DFT results

crystal, space group, system, theory, remark, result
amorphous In-Ga-Zn oxide (In:Ga:Zn = 2:1:2), -, "Zn atom (bonded to 5 O; 3.87 Å from the defect) at an O vacancy (charge 0; the missing O was bonded to 2 In and 2 Zn; nearest metals In at 2.0 Å, In at 2.2 Å, Zn at 2.6 Å, Zn at 3.1 Å and In at 3.7 Å)", r2SCAN meta-GGA, not checked against measurements; a learned potential made the glass; it may ionize in a larger cell; with the core hole its sign may differ, Zn 1s BE shift (initial state only) vs. mean Zn BE of the defect-free film 0.16 eV; initial-state Zn 1s core-level binding energy shift relative to the same atom in the defect-free structure -0.09 eV
gaseous Hf(OtBu)4, -, -, PBE0-D3(BJ), -, molecular dipole 0.40 D; E(HOMO) -7.34 eV; calculated frontier orbital energy gap 6.98 eV; zero-point vibrational energy 1314.9 kJ/mol; standard molar entropy S°_m(298 K) 841 J/(mol K); harmonic wavenumber of the strongest infrared band 1232 cm^-1
the reaction Al(CH2CHCH2)* → Al* + CH2CHCH2* on Al/Co-terminated CoAl(110), -, -, rev-vdW-DF2, this method puts whole depositions too far uphill, ΔE_rxn (species adsorbed separately) 0.16 eV
Ga-doped polar orthorhombic Hf0.5Zr0.5O2 (Pca2₁) with Ga on 6.25% of cation sites and charge-compensating vacancies on 1.56% of O sites, -, "stress-free, one quasi-random Hf15Zr15Ga2O63 cell, single domain, axis 1 the long one and 3 along the polarization as counted from fluorite", DFT (PBEsol), not checked against measurements, elastic tensor component C44 70 GPa; elastic tensor component C55 65 GPa; elastic tensor component C66 102 GPa
YAG (yttrium aluminum garnet), -, N_O center, DD-RSH-CAM, a further charge may be stable; this method missed its lab check, lowest stable defect charge state -1 e
amorphous SiO2 with 4.1 OH per nm², -, "diethylzinc adsorbed on a full inhibitor layer of (dimethylamino)trimethylsilane (bound by SiMe3(NMe2) + H* → SiC3H9* + C2H7N; 2.8 per nm²), less one molecule per cell,, 1.45 nm² cell, gas at 10 Pa", transition-state theory on HSE06-D3(BJ)//r2SCAN+rVV10, not checked against measurements; one patch of a glass that a learned potential made; the slab has a lower form; with estimated vibrations, "log10 of the fractional coverage of physisorbed or chemisorbed intact molecules in equilibrium with the gas at 250 °C, not counting reactions -6.3"
unimolecular decomposition of SiH3O(g) to Si(O)H2(g) and H(g), -, parent molecule: siloxy radical, CCSD(T)//ωB97X-D3(BJ), not checked against measurements, bond dissociation energy at 0 K 1.20 eV
amorphous Si2N2O, -, "reaction Si-O + H2O → Si-OH + H-O of one molecule with one Si-O bond, at one 1.64 Å bond picked as typical, with the attacked Si bonded to 1 O and 3 N, and the leaving O to 2 Si at an angle of 114° to the bond", PBE0-D3(BJ) on r2SCAN+rVV10 geometries, "barely checked against measurements; a learned potential made the glass; other bonds change too; probably about 0.2 eV too low, to judge by coupled cluster on molecules; includes the molecule's move from another atom, where it may react more easily; the attacked bond doesn't fully break", E_act with respect to the molecule's most favorable state next to the bond 2.16 eV
"metal-insulator-metal stack (monoclinic HfO2(010), W(110) electrodes, O excess of 5.6 atoms/nm²)", -, Hf atom (bonded to 6 O at 1.98 to 2.38 Å; 3.5 Å from the defect's centre; 3.0 Å into the monoclinic HfO2(010) from the electrode's outer plane) at Cl on O's site (2.1 Å into the monoclinic HfO2(010) from the electrode's outer plane) in a stack, r2SCAN ΔSCF, "atoms' shifts narrowly missed their lab check; one small model of the interface; includes a wider rearrangement of the stack; atoms move off their sites; a final state screened by an electron from the metal, up to 1 eV under the poorly screened one; the oxide's binding energies are probably too high", shift in Hf 4f core-electron binding energy (CEBE) on going from HfF4 gas (vacuum-level zero) to the solid (Fermi-level zero) -8.58 eV
single gas-phase pair of neutral Ti and Pb atoms, -, "lowest electronic state found, head-on collision, by centre-of-mass energy", scalar-relativistic MP2, "not checked against measurements; lacks spin-orbit coupling, which matters here", apsis of the collision at 1 eV 1.987 Å; apsis of the collision at 3 eV 1.880 Å; apsis of the collision at 30 eV 1.467 Å; apsis of the collision at 100 eV 1.160 Å
"amorphous Si3N4 film surface with NH2 and NH site densities of 4.3 and 4.3 nm⁻², respectively", -, "reaction N-H* + Mo(MeCp)(CO)2(NO) → N-Mo(CO)2(NO)* + MeCpH (Mo(MeCp)(CO)2(NO) = dicarbonyl(methylcyclopentadienyl)(nitrosyl)molybdenum), 1.16 nm² cell", r2SCAN+rVV10, this method missed its lab check on barriers; its edge-sharing tetrahedra may be unusually reactive; one patch of a glass that a learned potential made; the slab has a lower form, activation barrier from the adsorbed state 1.49 eV; ΔE‡ relative to the separated reactants 0.62 eV
a-InGaZnO4, -, "Zn atom (bonded to 4 O; 2.99 Å from the defect) at an O vacancy (charge 0; the missing O was bonded to 1 In, 1 Ga and 1 Zn; nearest metals In at 1.4 Å, Ga at 1.6 Å, Zn at 2.3 Å, Zn at 2.8 Å and Zn at 3.0 Å)", HSE06 on r2SCAN geometries, such values missed their lab check; a learned potential made the glass, ⁶⁷Zn quadrupolar coupling constant C_Q 30.5 MHz
electron-induced heterolysis NiF(OH) → NiF⁺ + OH⁻ in the gas phase, -, -, r2SCAN-D4//ωB97X-D3(BJ), not checked against measurements, thermodynamic threshold energy at 0 K 11.90 eV
a-Ga2O3, -, "O atom (bonded to 3 Ga; 3.66 Å from the defect) at interstitial H (charge -1; as H on metal; nearest metals Ga at 1.6 Å, Ga at 1.9 Å, Ga at 2.8 Å, Ga at 2.9 Å and Ga at 2.9 Å)", HSE06 on r2SCAN geometries, such values missed their lab check; a learned potential made the glass; usually not the lowest form at this charge, nuclear quadrupole coupling constant C_Q of ¹⁷O 5.73 MHz
R3m InGaZnO4 with 11.1% of the In atoms replaced by Ta (1.4×10²¹ cm⁻³), -, "crystal with Ga and Zn in separate layers, periodic array of neutral dopants, at the undoped r2SCAN lattice, no spin-orbit coupling", r2SCAN meta-GGA, the same calculation in HSE06 missed its lab check; its carriers are neither clearly free nor bound, calculated doping-induced band gap change between the host-like band edges -0.045 eV
surface step MoO2Cl2* + SiH3* → MoO2Cl* + SiH3Cl* on the silicon-terminated (110) face of Mo3Si, -, -, r2SCAN+rVV10//rev-vdW-DF2, the same calculation in rev-vdW-DF2 missed its lab check, energy barrier measured from the isolated adsorbed reactants 0.94 eV
reaction [Ga(H2O)6]³⁺ + H2PO4⁻ ⇌ [Ga(H2PO4)(H2O)5]²⁺ + H2O in aqueous solution, -, "ligand, in any protonation state: phosphate", ωB97M-V/SMD//B3LYP-D4 with no outer waters, this method missed its lab check; the method's mean absolute error on like measurements is 8.1 log units, log10 of the complex formation constant at 25 °C 11.2; standard Gibbs free energy of reaction at 25 °C -64.2 kJ/mol
InGaZnO4 (R3m) doped with silicon to 7.7×10²⁰ atoms/cm³ (6.25% of the indium sites), -, "crystal with Ga and Zn in separate layers, periodic array of neutral dopants, at the undoped r2SCAN lattice, no spin-orbit coupling", TASK on r2SCAN geometries, the same calculation in HSE06 missed its lab check, "m_opt,∥c (undoped host, RBA, matched electron concentration) 0.414 m₀; optical mass tensor component normal to c for undoped host bands rigidly filled to the same electron density 0.396 m₀"
O vacancy close to the Ge(001)/GeO2 interface, -, "3.5 Å into the amorphous GeO2 from interface 2, at a site bonded to 2 Ge, Fermi level at the VBM of Ge, against O2 molecules", r2SCAN meta-GGA, one site in one model; not checked against measurements, defect formation energy in charge state +2 5.54 eV; defect formation energy in charge state +1 4.88 eV; defect formation energy in charge state 0 3.82 eV; defect formation energy in charge state -1 4.42 eV; defect formation energy in charge state -2 5.27 eV
single gas-phase pair of neutral Cd and I atoms, -, "lowest electronic state found, classical scattering by the repulsive part of the potential, by centre-of-mass energy", scalar-relativistic LDA, not checked against measurements, transport cross section at 100 eV 5.48 Å²; transport cross section at 300 eV 3.59 Å²; transport cross section at 1000 eV 2.05 Å²; transport cross section at 3000 eV 1.11 Å²
gas-phase reaction GeMe2F2 → GeMeF2 + Me, -, -, a collision-limit estimate on CCSD(T)//PBE0-D3(BJ), not checked against measurements, "upper-bound log10 k(p→∞) at 200 °C, with k in s⁻¹ -20.0; upper-bound log10 k(p→∞) at 300 °C, with k in s⁻¹ -13.2; upper-bound log10 k(p→∞) at 400 °C, with k in s⁻¹ -8.5"
the 180° domain wall on (11-20) in wurtzite Zn0.917Be0.083O, -, "the armchair inversion boundary, one random arrangement of 240 sites", r2SCAN+rVV10, -, Zn mean bond length (domain interior) 1.965 Å; Be mean bond length (domain interior) 1.694 Å; d_mean(Zn) at the domain wall 1.964 Å; d_mean(Be) at the domain wall 1.690 Å
aqueous [As(C3H3O4)(OH)2], -, "trigonal pyramidal, singlet, ligand bound by 1 carboxyl O, protonated at carboxyl O; ligand, in any protonation state: malonate", ωB97M-V/SMD//B3LYP-D4 with no outer waters, -, q_IAO(As) 1.42 e; intrinsic atomic orbital charge on the malonate ligand -0.58 e; average OH ligand charge (IAO) -0.42 e; q_IAO(most positive H) 0.418 e
TiN, Fm-3m, "free-standing 0.64 nm thick (100) film, 3 atomic layers", PBEsol on rescaled r2SCAN geometries, -, "electronic density of states at the Fermi energy, N(EF) 0.378 states/(eV atom)"
short-circuited Ru(0001)/Hf0.5Zr0.5O2(111)/Ru(0001) capacitor with a polar Pca2_1 film, -, "6 cation planes thick, ordered alloy, hcp Ru strained to fit the film, abrupt single-domain model, polarization counted from cubic fluorite, with 1/2 O added and 1/2 H added for each outermost cation at its top interface", PBEsol on r2SCAN+rVV10 geometries, "not checked against measurements; such voltages were far off in lab checks, mostly with the wrong sign", "built-in voltage (ΦBn,top − ΦBn,bottom)/q at D = 0 0.35 V"
single gas-phase pair of neutral He and Ba atoms, -, "lowest electronic state found, positive if the Ba end is positive", scalar-relativistic r2SCAN, -, dipole at 0.8 Å internuclear separation 1.14 D; dipole at 0.9 Å internuclear separation 1.85 D; dipole at 1 Å internuclear separation 2.29 D; dipole at 1.1 Å internuclear separation 2.46 D; dipole at 1.2 Å internuclear separation 2.88 D; dipole at 1.3 Å internuclear separation 2.50 D
amorphous HfO2 with 6.7 F per nm², -, "reaction F* + SiMe3(NMe2) → NMe2* + SiMe3F (SiMe3(NMe2) = (dimethylamino)trimethylsilane), 1.19 nm² cell", rev-vdW-DF2//r2SCAN+rVV10, not checked against measurements; one patch of a glass that a learned potential made; the slab has a lower form, "ΔE_rxn (separated reactants → adsorbed products) -0.29 eV; reaction energy from the separated reactants to the separated products 0.02 eV; byproduct desorption energy, E_des 0.31 eV"
gas-phase dissociation LaEtCl2 → LaCl2 + C2H5, -, -, B2GP-PLYP-D3(BJ)//ωB97X-D3(BJ), not checked against measurements, bond dissociation energy at 0 K 2.65 eV
NbPS, "Immm, #71", "r2SCAN structure, axes a < b < c", DFT (PBEsol), -, "ρλ along the a axis at constant λ 17.9 ×10⁻¹⁶ Ω m²; b-axis ρ₀λ figure of merit in the constant-mean-free-path approximation 15.2 ×10⁻¹⁶ Ω m²; ρλ along the c axis at constant λ 38.4 ×10⁻¹⁶ Ω m²; ρλ (constant λ, from direction-averaged σ) 20.3 ×10⁻¹⁶ Ω m²"
gas-phase reaction BMe2(nPr) → BHMe2 + propene, -, -, CCSD(T)//PBE0-D3(BJ), not checked against measurements, reaction enthalpy at 298 K 123.0 kJ/mol
gas-phase dissociative ionization e⁻ + BMe(OEt) → BMe + OEt⁺ (rearranged) + 2 e⁻, -, -, r2SCAN-D4//ωB97X-D3(BJ), not checked against measurements, thermodynamic threshold energy at 0 K 11.29 eV
bare (111) face of copper, -, "1-hexene adsorbed, 0.88 nm² cell", transition-state theory on r2SCAN+rVV10, -, Arrhenius Ea for molecular desorption at 250 °C 0.89 eV; log10(A_des / s⁻¹) for molecular desorption at 250 °C 17.5; log10 of the first-order rate constant for molecular desorption in s⁻¹ at 150 °C 6.8; log10 of the first-order rate constant for molecular desorption in s⁻¹ at 250 °C 8.9; log10 of the first-order rate constant for molecular desorption in s⁻¹ at 350 °C 10.2; log10 of the first-order rate constant for molecular desorption in s⁻¹ at 450 °C 11.2